Computed values

Within r2SCAN, rhombohedral indium zirconium sulfide InZrS$_2$ in R3m is found to have a ratio of absorption cross-section to particle volume for a small sphere suspended in water at wavelengths of 400 to 700 nm of 13 μm²/μm³ and a ratio of absorption cross-section to particle volume for a small sphere suspended in water at wavelengths of 700 to 1350 nm of 14 μm²/μm³.

tetragonal yttrium scandium magnesium nitride Y$_2$ScMgN in P4/mmm was studied in r2SCAN, where its ratio of absorption cross-section to particle volume for a small sphere suspended in water at wavelengths of 400 to 700 nm equals 17 μm²/μm³ and its ratio of absorption cross-section to particle volume for a small sphere suspended in water at wavelengths of 700 to 1350 nm equals 6.9 μm²/μm³.

monoclinic vanadium chromium carbide V$_2$Cr$_2$C$_3$ in C2/m was studied in r2SCAN, where its ratio of absorption cross-section to particle volume for a small sphere suspended in water at wavelengths of 400 to 700 nm equals 13 μm²/μm³ and its ratio of absorption cross-section to particle volume for a small sphere suspended in water at wavelengths of 700 to 1350 nm equals 4.7 μm²/μm³.

rhombohedral lanthanum silver oxide LaAgO$_3$ in R$\bar{3}$c was studied in r2SCAN, where its ratio of absorption cross-section to particle volume for a small sphere suspended in water at wavelengths of 400 to 700 nm equals 33 μm²/μm³ and its ratio of absorption cross-section to particle volume for a small sphere suspended in water at wavelengths of 700 to 1350 nm equals 16 μm²/μm³.

Zr3Cu4Ga2 in C2/m was studied in r2SCAN, where its ratio of absorption cross-section to particle volume for a small sphere suspended in water at wavelengths of 400 to 700 nm equals 17 μm²/μm³ and its ratio of absorption cross-section to particle volume for a small sphere suspended in water at wavelengths of 700 to 1350 nm equals 6.0 μm²/μm³.

rhombohedral scandium magnesium oxide Sc$_2$MgO in R3m was studied in r2SCAN, where its ratio of absorption cross-section to particle volume for a small sphere suspended in water at wavelengths of 400 to 700 nm equals 30 μm²/μm³ and its ratio of absorption cross-section to particle volume for a small sphere suspended in water at wavelengths of 700 to 1350 nm equals 5.8 μm²/μm³.

Within r2SCAN, orthorhombic intermetallic Ca$_3$Ag$_4$Sn$_4$ in Immm is found to have a ratio of absorption cross-section to particle volume for a small sphere suspended in water at wavelengths of 400 to 700 nm of 21 μm²/μm³ and a ratio of absorption cross-section to particle volume for a small sphere suspended in water at wavelengths of 700 to 1350 nm of 5.3 μm²/μm³.

Within r2SCAN, Rh5Ir6Cu in Immm is found to have a ratio of absorption cross-section to particle volume for a small sphere suspended in water at wavelengths of 400 to 700 nm of 6.8 μm²/μm³ and a ratio of absorption cross-section to particle volume for a small sphere suspended in water at wavelengths of 700 to 1350 nm of 1.5 μm²/μm³.

Within r2SCAN, tetragonal intermetallic Hf$_3$Rh in P4/mmm is found to have a ratio of absorption cross-section to particle volume for a small sphere suspended in water at wavelengths of 400 to 700 nm of 17 μm²/μm³ and a ratio of absorption cross-section to particle volume for a small sphere suspended in water at wavelengths of 700 to 1350 nm of 5.5 μm²/μm³.

Within r2SCAN+rVV10, monoclinic RhGeSe$_4$ in C2/m is found to have a ratio of absorption cross-section to particle volume for a small sphere suspended in water at wavelengths of 400 to 700 nm of 12 μm²/μm³ and a ratio of absorption cross-section to particle volume for a small sphere suspended in water at wavelengths of 700 to 1350 nm of 5.0 μm²/μm³.

Within r2SCAN+rVV10, tetragonal scandium telluride ScTe in P4/nmm is found to have a ratio of absorption cross-section to particle volume for a small sphere suspended in water at wavelengths of 400 to 700 nm of 11 μm²/μm³ and a ratio of absorption cross-section to particle volume for a small sphere suspended in water at wavelengths of 700 to 1350 nm of 14 μm²/μm³.

Within r2SCAN, ScRu5Ga6 in Immm is found to have a ratio of absorption cross-section to particle volume for a small sphere suspended in water at wavelengths of 400 to 700 nm of 15 μm²/μm³ and a ratio of absorption cross-section to particle volume for a small sphere suspended in water at wavelengths of 700 to 1350 nm of 5.1 μm²/μm³.

Ca3PdAl3Ge2 in P-62m was studied in r2SCAN, where its ratio of absorption cross-section to particle volume for a small sphere suspended in water at wavelengths of 400 to 700 nm equals 15 μm²/μm³ and its ratio of absorption cross-section to particle volume for a small sphere suspended in water at wavelengths of 700 to 1350 nm equals 4.8 μm²/μm³.

tetragonal scandium tin sulfide Sc$_8$SnS$_4$ in I4/m was studied in r2SCAN, where its ratio of absorption cross-section to particle volume for a small sphere suspended in water at wavelengths of 400 to 700 nm equals 22 μm²/μm³ and its ratio of absorption cross-section to particle volume for a small sphere suspended in water at wavelengths of 700 to 1350 nm equals 7.7 μm²/μm³.

rhombohedral intermetallic Sc$_3$ZrAl$_8$ in R3m was studied in r2SCAN, where its ratio of absorption cross-section to particle volume for a small sphere suspended in water at wavelengths of 400 to 700 nm equals 13 μm²/μm³ and its ratio of absorption cross-section to particle volume for a small sphere suspended in water at wavelengths of 700 to 1350 nm equals 3.4 μm²/μm³.

Within r2SCAN, trigonal ordered Hf$_{0.5}$Ti$_{0.5}$P in P$\bar{3}$m1 is found to have a ratio of absorption cross-section to particle volume for a small sphere suspended in water at wavelengths of 400 to 700 nm of 16 μm²/μm³ and a ratio of absorption cross-section to particle volume for a small sphere suspended in water at wavelengths of 700 to 1350 nm of 5.1 μm²/μm³.

Within r2SCAN, tetragonal intermetallic HfPd$_6$Cu in P4/mmm is found to have a ratio of absorption cross-section to particle volume for a small sphere suspended in water at wavelengths of 400 to 700 nm of 11 μm²/μm³ and a ratio of absorption cross-section to particle volume for a small sphere suspended in water at wavelengths of 700 to 1350 nm of 6.2 μm²/μm³.

Within r2SCAN+rVV10, Ba2RhN in P4/mmm is found to have a ratio of absorption cross-section to particle volume for a small sphere suspended in water at wavelengths of 400 to 700 nm of 33 μm²/μm³ and a ratio of absorption cross-section to particle volume for a small sphere suspended in water at wavelengths of 700 to 1350 nm of 6.7 μm²/μm³.

Within r2SCAN, tetragonal zirconium nitride Zr$_4$N$_3$ in I4/mmm is found to have a ratio of absorption cross-section to particle volume for a small sphere suspended in water at wavelengths of 400 to 700 nm of 21 μm²/μm³ and a ratio of absorption cross-section to particle volume for a small sphere suspended in water at wavelengths of 700 to 1350 nm of 5.3 μm²/μm³.

rhombohedral copper arsenide Cu$_6$As in R$\bar{3}$m was studied in r2SCAN, where its ratio of absorption cross-section to particle volume for a small sphere suspended in water at wavelengths of 400 to 700 nm equals 17 μm²/μm³ and its ratio of absorption cross-section to particle volume for a small sphere suspended in water at wavelengths of 700 to 1350 nm equals 5.5 μm²/μm³.

orthorhombic calcium palladium germanide Ca$_2$PdGe in Amm2 was studied in r2SCAN, where its ratio of absorption cross-section to particle volume for a small sphere suspended in water at wavelengths of 400 to 700 nm equals 22 μm²/μm³ and its ratio of absorption cross-section to particle volume for a small sphere suspended in water at wavelengths of 700 to 1350 nm equals 5.6 μm²/μm³.

cubic scandium tin oxide Sc$_6$Sn$_2$O in Fm$\bar{3}$m was studied in r2SCAN, where its ratio of absorption cross-section to particle volume for a small sphere suspended in water at wavelengths of 400 to 700 nm equals 17 μm²/μm³ and its ratio of absorption cross-section to particle volume for a small sphere suspended in water at wavelengths of 700 to 1350 nm equals 9.7 μm²/μm³.

Within r2SCAN, YHfRu2 in Fm-3m is found to have a ratio of absorption cross-section to particle volume for a small sphere suspended in water at wavelengths of 400 to 700 nm of 14 μm²/μm³ and a ratio of absorption cross-section to particle volume for a small sphere suspended in water at wavelengths of 700 to 1350 nm of 7.2 μm²/μm³.

Within r2SCAN, rhombohedral intermetallic Eu$_3$Pd$_2$ in R$\bar{3}$ is found to have a ratio of absorption cross-section to particle volume for a small sphere suspended in water at wavelengths of 400 to 700 nm of 23 μm²/μm³ and a ratio of absorption cross-section to particle volume for a small sphere suspended in water at wavelengths of 700 to 1350 nm of 6.4 μm²/μm³.

orthorhombic intermetallic BaSr$_3$Ir in Cmcm was studied in r2SCAN+rVV10, where its ratio of absorption cross-section to particle volume for a small sphere suspended in water at wavelengths of 400 to 700 nm equals 37 μm²/μm³ and its ratio of absorption cross-section to particle volume for a small sphere suspended in water at wavelengths of 700 to 1350 nm equals 9.8 μm²/μm³.

Within r2SCAN, tetragonal intermetallic RuPd$_4$Al$_5$ in P4/mmm is found to have a ratio of absorption cross-section to particle volume for a small sphere suspended in water at wavelengths of 400 to 700 nm of 30 μm²/μm³ and a ratio of absorption cross-section to particle volume for a small sphere suspended in water at wavelengths of 700 to 1350 nm of 4.8 μm²/μm³.

Within r2SCAN+rVV10, HgGaSbTe in R3m is found to have a ratio of absorption cross-section to particle volume for a small sphere suspended in water at wavelengths of 400 to 700 nm of 9.8 μm²/μm³ and a ratio of absorption cross-section to particle volume for a small sphere suspended in water at wavelengths of 700 to 1350 nm of 1.9 μm²/μm³.

Within r2SCAN, ScHf2Ti3N6 in C2/m is found to have a ratio of absorption cross-section to particle volume for a small sphere suspended in water at wavelengths of 400 to 700 nm of 46 μm²/μm³ and a ratio of absorption cross-section to particle volume for a small sphere suspended in water at wavelengths of 700 to 1350 nm of 2.6 μm²/μm³.

orthorhombic intermetallic Sc$_2$GaAl$_2$ in Amm2 was studied in r2SCAN, where its ratio of absorption cross-section to particle volume for a small sphere suspended in water at wavelengths of 400 to 700 nm equals 14 μm²/μm³ and its ratio of absorption cross-section to particle volume for a small sphere suspended in water at wavelengths of 700 to 1350 nm equals 5.2 μm²/μm³.

Within r2SCAN, tetragonal intermetallic Ca$_2$Ag$_3$AuAl$_4$ in P$\bar{4}$m2 is found to have a ratio of absorption cross-section to particle volume for a small sphere suspended in water at wavelengths of 400 to 700 nm of 28 μm²/μm³ and a ratio of absorption cross-section to particle volume for a small sphere suspended in water at wavelengths of 700 to 1350 nm of 4.1 μm²/μm³.

orthorhombic intermetallic PdPtZn$_3$ in Cmcm was studied in r2SCAN, where its ratio of absorption cross-section to particle volume for a small sphere suspended in water at wavelengths of 400 to 700 nm equals 26 μm²/μm³ and its ratio of absorption cross-section to particle volume for a small sphere suspended in water at wavelengths of 700 to 1350 nm equals 3.5 μm²/μm³.

Within r2SCAN+rVV10, Sr6RhAu in C2/m is found to have a ratio of absorption cross-section to particle volume for a small sphere suspended in water at wavelengths of 400 to 700 nm of 48 μm²/μm³ and a ratio of absorption cross-section to particle volume for a small sphere suspended in water at wavelengths of 700 to 1350 nm of 7.9 μm²/μm³.